Computed values

We ran PET-MAD-S 1.6+D3(BJ) (machine-learned potential) on a neutral Sn-on-Hg antisite in SnHgSe2 (R3m) (28-atom cell, from the pure elements) and found that its defect formation enthalpy ΔHf is -1.5 eV.
When a neutral Hg vacancy in HgZn2S2Te (P3m1) (24-atom cell, from the pure elements) is calculated with HSE06 hybrid DFT (remark: doubtful: it includes the strain energy of another functional's geometry), the defect formation enthalpy ΔHf is 2.7 eV.
We ran r2SCAN meta-GGA on neutral V_Mn in AlMn₄Hf (No. 216) (24-atom cell, from the pure elements) (remark: doubtful) and found that its defect formation enthalpy ΔHf is -0.2 eV.
When neutral V_O (site 1 of 4) in Cd₃LiRbO₄ (No. 8) (27-atom cell, from the pure elements) is calculated with r2SCAN+rVV10, the defect formation enthalpy ΔHf is 3.3 eV.